Calculated properties

GeBPO<sub>5</sub> in P-1, #2 by r²SCAN+rVV10 → computed band gap 3.86 eV
K2ZnSb2Te5 in P21/m by HSEsol → computed band gap 1.11 eV